| Crystal | Space group | Theory | Remark | Net magnetic moment [μB/atom] |
|---|---|---|---|---|
| cubic IrZn | Pm-3m, No. 221 | r2SCAN | - | 0.0 |
| monoclinic Sn8Nb7O24(PO4) | Cm, No. 8 | r²SCANh | - | 0.0 |
| Ca8La8Fe8Sn7GeO48 | P1 | r²SCAN+U | - | 0.0 |
| monoclinic Y4In2O | P21/m, No. 11 | r²SCAN+rVV10 | the magnetic order is undecided | 0.0 |
| monoclinic Pm2Ni | C2/m, No. 12 | r2SCAN | 4f moments left out; the magnetic order is undecided | 0.2 |
| orthorhombic Tl2Cu2SnTe4 | Fmm2, No. 42 | r²SCANh | - | 0.0 |
| cubic MnIn7Ga24N32 | P-43m, No. 215 | r²SCANh | the magnetic order is undecided | 0.1 |
| NaV3O8 | P21/m | r²SCAN+U | - | 0.0 |
| orthorhombic Al2ZrO5 | Cmcm, No. 63 | r2SCAN | - | 0.0 |
| LiEu2Al | P4/mmm | r²SCAN+rVV10 | - | 0.0 |
| PbYCuS3 | Pnma | r2SCAN | - | 0.0 |
| ScNbC2 | R-3m | r2SCAN | - | 0.0 |
| MgAsSe3 | C2/m | r²SCAN+rVV10 | - | 0.0 |
| triclinic Mg16Sn8Ge8AsP31 | P1, No. 1 | r²SCANh | - | 0.0 |
| AlV3O9 | C2/c | r2SCAN | - | 0.0 |
| monoclinic V5Te8 | C2/m, No. 12 | r2SCAN | - | 0.7 |
| Cu23In6 | Fm-3m | r2SCAN | - | 0.0 |
| chalcopyrite cadmium tin diarsenide | - | r2SCAN | - | 0.0 |
| trigonal MnSn2I6 | P-31m, No. 162 | r²SCAN+U+rVV10 | - | 0.0 |
| Fe5Pd7 | C2/m | r2SCAN | - | 1.5 |
| orthorhombic MgCd3Te4 | Amm2, No. 38 | r2SCAN | - | 0.0 |
| tetragonal HfGeTe | P4/nmm, No. 129 | PBEsol | - | 0.0 |
| BiIn3S6 | P21/m | r²SCAN+rVV10 | - | 0.0 |
| hexagonal Sc6TcBi2 | P-62m, No. 189 | r2SCAN | - | 0.0 |